DFT results

Zn₆S₃Se₂Te [R3m, #160]
functional: GGA-PBEsol
remark: doubtful: the gap is so narrow that the bands may be inverted
conduction-band effective mass: 0.11 m₀

Mg₂SnS₄ [Fd-3m, #227]
functional: HSE
conduction-band effective mass: 0.17 m₀

NiCdF6 [R-3], -2% uniaxial strain along [0001]
functional: HSE
conduction-band effective mass: 2.89 m₀

C₇H₅NO₅ [P-1, #2], ε_biax = +1.5% in the (001) plane, all other strains zero
functional: N12
conduction-band effective mass: 4.24 m₀

monoclinic HfO₂, +4.5% shear deformation between [010] and [001]
functional: GGA-PBEsol
conduction-band effective mass: 1.30 m₀

ordered In₀.₂Al₀.₈P₀.₂Sb₀.₈ [I-4, #82]
functional: GGA-PBEsol
remark: doubtful
conduction-band effective mass: 0.32 m₀

LiLuNiSn [F-43m, #216]
functional: GGA-PBEsol
conduction-band effective mass: 0.73 m₀

NaBiSn₂O₆ [C2/m, #12]
functional: r²SCAN
conduction-band effective mass: 0.63 m₀

Ca2LaYCu2Se6 [Pm]
functional: r²SCAN
conduction-band effective mass: 0.53 m₀

Kr [P6₃/mmc, #194]
functional: r²SCAN+D3(BJ)
conduction-band effective mass: 0.47 m₀
measured: Kr (solid, Fm-3m): electron mass = 0.5 m_e (from Wannier series of methyl iodide impurity, impurity absorption spectra)

MgCN₂ [R-3m, #166], uniaxial [0001] strain of -2%
functional: GGA-PBEsol
conduction-band effective mass: 0.96 m₀

NiAs-type BaO, at p = 4 GPa
functional: HSE
conduction-band effective mass: 0.52 m₀
measured: BaO (phase not stated) at ambient pressure: electron mass = 0.86 m_e (500 to 700 K, polaron, Hall mobility)